First-principles data

When LaPtGeSi2 [P4/nmm] is calculated with PBEsol, the ΔH_f is -0.85 eV/atom.
We ran VASP (PBEsol with hybrid band edges) on SnSe, doped with 10^19.58 cm⁻³ Na, grown at 520 °C with anion share 1 (remark: in holes, at the solubility limit) and found that its log10 of the doping limit per cubic centimeter is 20.10.
When NaCl-type NpBi is calculated with r2SCAN, the average volume per atom is 34.2 Å^3/atom.
When Sr₃Fe₂O₅ (strontium iron oxide) [Immm, #71] is calculated with r²SCAN+U, the magnetic moment per atom is 0.00 μ_B/atom.
We ran r²SCAN+D4 on BOF [P2₁/c, #14] and found that its average volume per atom is 9.4 Å^3/atom.
When CdBrCl [P2₁/c, #14] is calculated with r²SCAN+rVV10, the ΔH_f is -1.24 eV/atom.
We ran r²SCAN+rVV10 on CdBeO₂ (cadmium beryllium oxide) [Pna2₁, #33] and found that its ΔH_f is -2.07 eV/atom.
When BaIr₂B₂ (barium iridium boride) [I4/mmm, #139] is calculated with r2SCAN, the average volume per atom is 17.8 Å^3/atom.
When CaAgSi (calcium silver silicide) [Imm2, #44] is calculated with r2SCAN, the magnetic moment per atom is 0.00 μ_B/atom.
When the (0001) surface of Bi2Zn5Si4F36 [P-3] is calculated with r²SCAN+rVV10, the ionization potential (semilocal DFT) is 10.78 eV and the electron affinity at the semilocal level is 7.35 eV.
When In4AsP2Sb at −2% strain is calculated with VASP (HSE06, coarse mesh), the log₁₀ of the direct e-e-h Auger–Meitner coefficient C_n is -28.75 cm⁶/s, the log₁₀ C_p (direct Auger) is -28.24 cm⁶/s and the min(ΔE_ΓX, ΔE_ΓL) is 0.795 eV.
We ran B3LYP-D3(BJ) on the noncovalent adduct of SiH₃OH (donor) and N≡C(CH₃) (acceptor, via N) and found that its donor X–H bond elongation is 1.11 pm.
When NiNb₂Se₆ (nickel niobium selenide) [P3̄m1, #164] is calculated with r²SCAN+rVV10, the average volume per atom is 21.0 Å^3/atom.
When HgSb2O6 [P-31m] is calculated with r²SCAN+rVV10, the average volume per atom is 13.1 Å^3/atom.
We ran HSE (33% exact exchange) defect energies in mass action on GaP, doped with 10^19.6 cm⁻³ Zn, grown at 1000 °C with anion share 0.55 and 10^−2 bar of hydrogen, annealed at 500 °C and found that its log₁₀ of the hole density in cm⁻³ is 19.47, its log10 of the compensating charge density in cm⁻³ is 18.56 and its solute supersaturation Δμ is -0.00886 eV.
When InMo₆S₈ (indium molybdenum sulfide) [R3̄, #148] is calculated with r2SCAN, the average volume per atom is 18.6 Å^3/atom.
We ran r2SCAN on intermetallic ZrMo₃ [Pm3̄n, #223] and found that its average volume per atom is 17.4 Å^3/atom.
We ran PBE on LaRe2 [Fd-3m] and found that its magnetic moment per atom is 0.00 μ_B/atom.
When BaZnBr₄ (barium zinc bromide) [P2₁2₁2₁, #19] is calculated with r²SCAN+rVV10, the calculated E_g (direct) is 4.44 eV.
We ran the study of a defect (r²SCAN+rVV10, against HSE06's band edges, with one trapped carrier's self-interaction removed) on interstitial H (Hᵢ) in K₃BiO₄ (potassium bismuth oxide) [P2/c, #13] and found that its ΔE_f of the defect at midgap under optimal growth conditions for its formation is -0.06 eV.
When the MgGe₁₄MoO₃₂(110) surface [Cmmm, #65] is calculated with r²SCAN+rVV10, the ionization potential (semilocal DFT) is 8.38 eV and the electron affinity at the semilocal level is 6.42 eV.
We ran PBEsol on NdNi2As2 [Pnma] (remark: 4f moments left out) and found that its magnetic moment per atom is 0.00 μ_B/atom.
When the (101̄1) facet of CaRu₃Rh₃P₄ (calcium ruthenium rhodium phosphide) [P6̄m2, #187] is calculated with PET-MAD, the energy of the N₂ dissociation transition state, optimised and evaluated with a machine-learned interatomic potential is 1.93 eV, the MLIP molecular adsorption energy of N₂ (MLIP-relaxed structures) is -1.51 eV and the MLIP energy of adjacent coadsorbed N₂ fragments (MLIP-relaxed structures) is 0.72 eV.
When intermetallic SmPdAu₂ [Pmmn, #59] is calculated with r2SCAN, the ΔH_f is -0.79 eV/atom.
We ran r2SCAN on Re2ZnAl2Si [P4mm] and found that its ΔH_f is -0.14 eV/atom.
When Zr2As3Se [P4/nmm] is calculated with a learned potential, on slabs that it relaxed and DFT didn't, the weighted surface energy ⟨γ⟩ from the Wulff construction (slabs optimised with an ML potential, not with DFT) is 0.87 J/m2, the Wulff area fraction of the main facet family from slabs relaxed with a machine-learning potential but not with DFT is 41 %, the flatness of the Wulff polyhedron based on surface slabs relaxed only with a machine-learned force field is 1.72, the equilibrium crystal shape (ECS) elongation from MLFF-relaxed slabs without DFT relaxation is 1 and the ECS sphericity from MLFF-relaxed slabs without DFT relaxation is 0.86.
When PbSnTe₂ (lead tin telluride) [P4/nmm, #129] is calculated with r²SCAN+rVV10, the ΔH_f is -0.38 eV/atom.
When a crystal of ZnTe grown at anion share 0.47 and a temperature of 530 °C, with arsenic doping of 10^17.45 per cm³ is calculated with HSE (33% exact exchange) defect energies in mass action, the log₁₀ of the hole density in cm⁻³ is 17.37 and the solute supersaturation Δμ is -0.211 eV.
We ran r²SCAN+rVV10 on the tetragonal CsN₃(001) surface [I4/mcm, #140] and found that its surface energy γ is 0.33 J/m2.
When NaPdH (sodium palladium hydride) [P4/mmm, #123] is calculated with r2SCAN, the ΔH_f is -0.22 eV/atom.
We ran r2SCAN on rock salt ThN and found that its theoretical density is 11.83 g/cc, its cohesive energy is 7.09 eV/atom and its density of states at the Fermi level is 0.51 per eV per atom. In experiments on it, the density is 11.9 g/cm³ and the cohesive energy is 1426 kJ/mol (heats of formation).
When the Σ3(111) GB in Fe with co-segregated Hf and W is calculated with our DFT code (PBE), the solute segregation energy is -0.913 eV per solute and the grain-boundary expansion e_GB is 1.46 angstrom.